Simulation summary

formula & space group & method & result \\
\hline
tetragonal Hf₃Co₂Ru & P4/mmm, tetragonal & DFT-r2SCAN & shear modulus 90.5 GPa; elastic modulus (E) 230 GPa; Poisson's ratio σ 0.27; ρ_calc 12.8 g/cm3; bulk modulus of elasticity 169 GPa; universal anisotropy index A^U 0.11 \\
cubic Tm₃PbC & Pm-3m, cubic & DFT-r2SCAN & normalized first moment of the occupied C 2p projected density of states about EF -2.86 eV \\
triclinic MoTe₄Br & P-1, triclinic & r2SCAN+rVV10 & Br 4p electron count per atom (filled states) 5.5; mean energy of the filled bromine 4p states measured from the valence band edge -2.24 eV \\
monoclinic CdGaCl₅ & C2/c, monoclinic & r2SCAN+rVV10 & average QTAIM atomic volume of Cd 16.3 Å³; average QTAIM atomic volume of Ga 11.0 Å³; average QTAIM atomic volume of Cl 32.3 Å³ \\
Hf4CuZn & P4/mmm & DFT-r2SCAN & ⟨ε2^inter⟩ (800–2500 nm) 32 \\
monoclinic C₁₄H₁₀Cl₄Fe₂N₈ & P2₁/c, monoclinic & r2SCAN+rVV10 shifted to the HSE06 gap & refractive index (589 nm, 17° from c) 1.66; refractive index along the b axis at 589 nm 2.00; refractive index at 589 nm in a direction 20° from the a axis 2.09 \\
tetragonal La₂Sc₄Si₃O₂ & I4/mmm, tetragonal & DFT-r2SCAN & ⟨ε2^inter⟩ (800–2500 nm) 17 \\
C5H4Br2CuN & P21/c & r2SCAN+rVV10 & K/μ 2.80; P-wave velocity VP 2.83 km s⁻¹; transverse sound velocity 1.39 km s⁻¹; average elastic wave velocity vm 1.56 km s⁻¹; Debye characteristic temperature 197 K; minimum phonon thermal conductivity 0.56 W m-1 K-1 \\